Calculated properties

Crystal & Space group & Case & Theory & Remark & Surface energy [J/m2] \\
\hline
Mn2B & I4/mcm & (100) surface, 7.5 Å film & r²SCAN & doubtful: it includes the strain energy of another functional's geometry & 2.80 \\
(100)-oriented tetragonal Li$_2$TlAsS$_4$ surface & I$\bar{4}$2m & t$_{film}$ = 9.9 Å & GGA-PBEsol & - & 0.30 \\
(110)-oriented tetragonal MnNi$_2$Ga$_3$ surface & P4/mmm & t$_{film}$ = 7.7 Å & N12 & doubtful: it includes the strain energy of another functional's geometry & 1.56 \\
Au2Cu2Sn3Bi & P3m1 & (11-20) surface, 4.3 Å film & PET-MAD-S 1.6 (machine-learned potential) & - & 0.66 \\
(100)-oriented orthorhombic GaAlBAs$_3$ surface & Imm2 & t$_{film}$ = 3.8 Å & r²SCAN & - & 0.60 \\
(11$\bar{2}$0)-oriented rhombohedral BeCd$_3$S$_2$Te$_2$ surface & R3m & t$_{film}$ = 8.4 Å & HSE12 & doubtful: it includes the strain energy of another functional's geometry & 0.24 \\
(10$\bar{1}$0)-oriented trigonal Cu$_4$Zn$_3$Al$_2$ surface & P$\bar{3}$m1 & t$_{film}$ = 10.8 Å & GGA-PBEsol & - & 1.39 \\
(010)-oriented monoclinic Ba$_2$GeO$_2$Te$_2$ surface & P2$_1$/m & t$_{film}$ = 15.9 Å & PET-OMAD-S (machine-learned potential) & - & 0.33 \\
(010)-oriented monoclinic Pb$_3$CdSeTe$_3$ surface & Cm & t$_{film}$ = 6.6 Å & SevenNet-l3i5 (machine-learned potential) & - & 0.32 \\
PdAg2 & Pnma & (001) surface, 18.1 Å film & r²SCAN & - & 1.15 \\
CsK2At3 & P-3m1 & (11-20) surface, 10.4 Å film & MS-PBEl & doubtful: it includes the strain energy of another functional's geometry & 0.12 \\
VWMo2Si8 & Cmm2 & (010) surface, 11.7 Å film & GGA-PBEsol & - & 2.64 \\